Relaxed structures from a DFT study of the etch step F2(g) → F (on 1 Cu) + F (on 3 Cu), with the surface's Cu-Cu and Cu-Cu formed, and Cu-Cu and Cu-Cu parted (F2 breaking its F-F bond) on bare Cu2O(111)

They can include metastable forms, forms that only their symmetry keeps from distorting, and reference structures, such as a clean host or a free molecule. Many lattices were held, and may come from another functional. Learned potentials proposed many of the starting structures, and made any amorphous part.

A slab (64 Cu, 2 F and 32 O atoms), relaxed in r2SCAN+rVV10 with the first 48 atoms held:
98
Lattice="11.9648 0 0 -5.9824 10.3618 0 0 0 25" pbc="T T F"
O 3.5 1.739 6
O 9.482 1.739 6
O 0.509 6.92 6
O 6.491 6.92 6
Cu -1.04 2.603 6.627
Cu 4.942 2.603 6.627
Cu -4.031 7.784 6.627
Cu 1.951 7.784 6.627
Cu 3.378 0.077 6.687
Cu 9.361 0.077 6.687
Cu 2.124 2.662 6.716
Cu 8.107 2.662 6.716
Cu 0.387 5.258 6.687
Cu 6.369 5.258 6.687
Cu -0.867 7.843 6.716
Cu 5.116 7.843 6.716
O 0.505 3.472 7.111
O 6.487 3.472 7.111
O -2.486 8.653 7.111
O 3.496 8.653 7.111
Cu -2.011 4.684 7.224
Cu 3.971 4.684 7.224
Cu -5.002 9.865 7.224
Cu 0.98 9.865 7.224
O -0.15 0.395 8.472
O 5.833 0.395 8.472
O -3.141 5.576 8.472
O 2.841 5.576 8.472
Cu 0.05 3.676 8.914
Cu 6.032 3.676 8.914
Cu -2.941 8.857 8.914
Cu 3.041 8.857 8.914
Cu 1.334 1.229 9.211
Cu 4.325 1.218 9.158
Cu 7.316 1.229 9.211
Cu 10.307 1.218 9.158
Cu -1.658 6.41 9.211
Cu 1.334 6.399 9.158
Cu 4.325 6.41 9.211
Cu 7.316 6.399 9.158
Cu 2.772 3.872 9.252
Cu 8.754 3.872 9.252
Cu -0.219 9.053 9.252
Cu 5.763 9.053 9.252
O 2.842 2.11 9.836
O 8.824 2.11 9.836
O -0.149 7.291 9.836
O 5.833 7.291 9.836
O -0.27 3.701 10.741
O 5.724 3.847 10.732
O -3.224 9.031 10.737
O 2.701 8.968 10.733
Cu 1.254 4.639 11.254
Cu -1.74 4.69 11.287
Cu 1.237 9.944 11.318
Cu -0.27 1.978 11.433
Cu 4.238 4.696 11.447
Cu 7.225 4.723 11.394
Cu -3.205 7.31 11.443
Cu 4.219 9.758 11.443
Cu -1.75 9.93 11.405
Cu 5.717 2.144 11.471
Cu 2.737 7.258 11.465
Cu -4.721 9.85 11.466
Cu -0.283 6.936 11.646
Cu 8.653 1.887 11.671
Cu 2.748 2.073 11.671
Cu 5.805 7.286 11.668
O 8.747 5.564 12.035
O 11.677 0.263 12.124
O 5.724 0.412 12.094
O 2.701 5.511 12.065
Cu 9.006 4.274 13.401
O -0.437 6.464 13.449
Cu 0.022 9.449 13.423
O 8.398 1.503 13.469
O 2.662 2.058 13.51
O 5.838 7.307 13.502
Cu 1.961 4.737 13.638
Cu 2.823 0.233 13.832
Cu 7.076 2.727 13.793
Cu 4.198 3.004 13.794
Cu 5.829 5.488 13.763
Cu -1.698 7.751 13.801
Cu 4.096 7.816 13.803
Cu -4.523 8.157 13.781
Cu 0.251 0.206 13.924
Cu 1.089 7.37 13.942
Cu 2.408 10.052 13.946
Cu -0.503 4.731 14.085
Cu 9.957 2.286 14.164
Cu 1.061 2.631 14.298
O 5.726 3.789 14.313
O -2.968 8.873 14.337
O 2.498 8.312 14.481
F 10.335 0.141 14.557
O -0.583 3.136 14.902
F 1.138 0.701 15.451

A slab (64 Cu, 2 F and 32 O atoms), relaxed in r2SCAN+rVV10 with the first 48 atoms held:
98
Lattice="11.9648 0 0 -5.9824 10.3618 0 0 0 25" pbc="T T F"
O 3.5 1.739 6
O 9.482 1.739 6
O 0.509 6.92 6
O 6.491 6.92 6
Cu -1.04 2.603 6.627
Cu 4.942 2.603 6.627
Cu -4.031 7.784 6.627
Cu 1.951 7.784 6.627
Cu 3.378 0.077 6.687
Cu 9.361 0.077 6.687
Cu 2.124 2.662 6.716
Cu 8.107 2.662 6.716
Cu 0.387 5.258 6.687
Cu 6.369 5.258 6.687
Cu -0.867 7.843 6.716
Cu 5.116 7.843 6.716
O 0.505 3.472 7.111
O 6.487 3.472 7.111
O -2.486 8.653 7.111
O 3.496 8.653 7.111
Cu -2.011 4.684 7.224
Cu 3.971 4.684 7.224
Cu -5.002 9.865 7.224
Cu 0.98 9.865 7.224
O -0.15 0.395 8.472
O 5.833 0.395 8.472
O -3.141 5.576 8.472
O 2.841 5.576 8.472
Cu 0.05 3.676 8.914
Cu 6.032 3.676 8.914
Cu -2.941 8.857 8.914
Cu 3.041 8.857 8.914
Cu 1.334 1.229 9.211
Cu 4.325 1.218 9.158
Cu 7.316 1.229 9.211
Cu 10.307 1.218 9.158
Cu -1.658 6.41 9.211
Cu 1.334 6.399 9.158
Cu 4.325 6.41 9.211
Cu 7.316 6.399 9.158
Cu 2.772 3.872 9.252
Cu 8.754 3.872 9.252
Cu -0.219 9.053 9.252
Cu 5.763 9.053 9.252
O 2.842 2.11 9.836
O 8.824 2.11 9.836
O -0.149 7.291 9.836
O 5.833 7.291 9.836
O -0.269 3.698 10.741
O 5.717 3.851 10.731
O -3.236 9.025 10.733
O 2.703 8.962 10.732
Cu 1.253 4.634 11.26
Cu -1.741 4.689 11.281
Cu 1.244 9.951 11.309
Cu 4.223 4.687 11.446
Cu 7.217 4.73 11.39
Cu -3.212 7.309 11.45
Cu -1.767 9.931 11.398
Cu -0.267 1.978 11.451
Cu 5.712 2.143 11.457
Cu 2.737 7.248 11.452
Cu -4.731 9.841 11.472
Cu 4.212 9.758 11.455
Cu -0.295 6.943 11.646
Cu 8.648 1.886 11.674
Cu 2.722 2.067 11.671
Cu 5.817 7.284 11.667
O 8.745 5.561 12.034
O 11.672 0.258 12.144
O 5.715 0.406 12.068
O 2.695 5.51 12.075
Cu 8.989 4.262 13.39
O -0.452 6.46 13.447
Cu 0.015 9.433 13.391
O 8.375 1.498 13.472
O 2.627 2.057 13.513
O 5.844 7.311 13.504
Cu 1.936 4.751 13.654
Cu 5.812 5.49 13.748
Cu 2.786 0.231 13.824
Cu 7.05 2.727 13.787
Cu 4.165 3.016 13.776
Cu -1.711 7.75 13.794
Cu 4.101 7.826 13.785
Cu -4.521 8.176 13.778
Cu 0.232 0.19 13.949
Cu 1.077 7.36 13.937
Cu 2.402 10.038 13.92
Cu -0.533 4.734 14.089
Cu 9.923 2.287 14.18
Cu 1.024 2.634 14.277
O 5.698 3.792 14.3
O -2.964 8.882 14.349
O 2.498 8.299 14.457
F 10.343 0.189 14.606
O -0.607 3.136 14.902
F 1.11 0.653 15.478
